First-principles data

r2SCAN predicts that CaNi₅Si₂ (Immm) has a Fermi-level DOS projected onto Ca 3d orbitals (per eV per Ca atom) of 0.38, a Fermi-level DOS projected onto Ni 3d orbitals (per eV per Ni atom) of 0.47 and a Fermi-level DOS projected onto Si 3p orbitals (per eV per Si atom) of 0.41. r2SCAN gives TaNiSi (Pnma) a Fermi-level DOS projected onto Ta 5d orbitals (per eV per Ta atom) of 0.75, a Fermi-level DOS projected onto Ni 3d orbitals (per eV per Ni atom) of 0.59 and a Fermi-level DOS projected onto Si 3p orbitals (per eV per Si atom) of 0.15. r2SCAN predicts that La2Ir5Ga4 (Fmmm) has a Fermi-level DOS projected onto La 5d orbitals (per eV per La atom) of 0.44, a Fermi-level DOS projected onto La 4f orbitals (per eV per La atom) of 0.051, a Fermi-level DOS projected onto Ir 5d orbitals (per eV per Ir atom) of 0.42, a Fermi-level DOS projected onto Ga 4s orbitals (per eV per Ga atom) of 0.038 and a Fermi-level DOS projected onto Ga 4p orbitals (per eV per Ga atom) of 0.23. r2SCAN predicts that Mg₃IrIn₃Ge₂ (P6̄2m) has a Fermi-level DOS projected onto Ir 5d orbitals (per eV per Ir atom) of 0.27, a Fermi-level DOS projected onto In 5s orbitals (per eV per In atom) of 0.061, a Fermi-level DOS projected onto In 5p orbitals (per eV per In atom) of 0.26, a Fermi-level DOS projected onto Ge 4s orbitals (per eV per Ge atom) of 0.019 and a Fermi-level DOS projected onto Ge 4p orbitals (per eV per Ge atom) of 0.64. r2SCAN gives Ti₅CrRu₄ (P4/mmm) a Fermi-level DOS projected onto Ti 3d orbitals (per eV per Ti atom) of 0.41, a Fermi-level DOS projected onto Cr 3d orbitals (per eV per Cr atom) of 0.88 and a Fermi-level DOS projected onto Ru 4d orbitals (per eV per Ru atom) of 0.14. r2SCAN predicts that Ti₂Rh₃Ir₃ (Pm) has a Fermi-level DOS projected onto Ti 3d orbitals (per eV per Ti atom) of 0.79, a Fermi-level DOS projected onto Rh 4d orbitals (per eV per Rh atom) of 0.50 and a Fermi-level DOS projected onto Ir 5d orbitals (per eV per Ir atom) of 0.49. r2SCAN predicts that La3Al2Sn2 (Immm) has a Fermi-level DOS projected onto La 5d orbitals (per eV per La atom) of 0.63, a Fermi-level DOS projected onto La 4f orbitals (per eV per La atom) of 0.049, a Fermi-level DOS projected onto Al 3p orbitals (per eV per Al atom) of 0.23, a Fermi-level DOS projected onto Sn 5s orbitals (per eV per Sn atom) of 0.008 and a Fermi-level DOS projected onto Sn 5p orbitals (per eV per Sn atom) of 0.095. r2SCAN gives CoRh₄Zn₂Sn (P4/mmm) a Fermi-level DOS projected onto Co 3d orbitals (per eV per Co atom) of 0.47, a Fermi-level DOS projected onto Rh 4d orbitals (per eV per Rh atom) of 0.32, a Fermi-level DOS projected onto Zn 3d orbitals (per eV per Zn atom) of 0.008, a Fermi-level DOS projected onto Sn 5s orbitals (per eV per Sn atom) of 0.025 and a Fermi-level DOS projected onto Sn 5p orbitals (per eV per Sn atom) of 0.096.